DFT results

Compound	Space group	Functional	⟨d_NN⟩ (I site, 2-fold coordination) [Å]
Se2I	No. 12	r²SCAN+D3(BJ)	2.873
ordered In0.5Ga0.5I3	No. 5	r²SCAN+D3(BJ)	2.859